Calculated properties

| compound | symmetry | system | functional | calculated band gap [eV] |
|---|---|---|---|---|
| tetragonal ordered Mg0.5Hg0.5S | P-4m2, no. 115 | - | PBEsol | 1.1 |
| AlBAs2 | R3m | - | LDA | 0.4 |
| tetragonal AlBN2 | P-4m2, no. 115 | - | r2SCAN | 3.6 |
| tetragonal ordered CdS0.5Se0.5 | P-4m2, no. 115 | +2% [001] uniaxial strain, lateral dimensions fixed | PBEsol | 0.6 |